Calculated properties

According to rev-vdW-DF2, PdNiAgSn (space group I$\bar{4}$m2, no. 119) (using the PdNiCuSn cell parameters) has a net magnetization of 0.0 μB/atom.
At the HSE06 level, Mg$_{5}$S$_{4}$Se (space group C2/m, no. 12) shows a theoretical electronic band gap of 3.4 eV.
At the r2SCAN level, LaSc$_{3}$O$_{6}$ (space group R3, no. 146) shows a volumetric mass density of 4.835 g/cm^3, a mean nearest-neighbor separation of 2.097 Å, a lattice parameter a of 5.540 Å, a c-axis length of 14.33 Å and an average distance from the Sc site to its 6 nearest neighbors of 2.127 Å.
At the HSE06 level, PbMg$_{3}$SeTe$_{3}$ (space group P3m1, no. 156) shows a volume per atom of 35 Å³/atom.
According to r2SCAN-L, NiIn$_{4}$ (space group Pm$\bar{3}$m, no. 221) has a formation energy of 0.0 eV atom⁻¹.
According to N12-SX, L12 Fe$_{3}$Ge has a net magnetization of 1.8 μB/atom. Experimentally, it has a saturation moment per atom of 1.65 μB (cubic L1_2 (ε1), 0 K).
At the HSE12 level, AgPt (space group P4/nmm, no. 129) (using the RuPt cell parameters) (remark: without LO-TO splitting) shows an ω$_{max}$(Γ) of 257 1/cm.
At the r2SCAN level, NiGaO$_{3}$ (space group P6$_{3}$/mmc, no. 194) (+0.5% biaxial strain parallel to (11$\bar{2}$0)) shows a net magnetization of 0.2 μB/atom.